{"compound": "Nb4Ni", "space_group": "C2/m", "method": "r²SCAN", "lowest zone-center optical phonon frequency (negative if imaginary) [1/cm]": 101.4}
{"compound": "CdMgTe4Zn2", "space_group": "R3m", "method": "MACE-MPA-0 (machine-learned potential)", "lowest zone-center optical phonon frequency (negative if imaginary) [1/cm]": 25.79}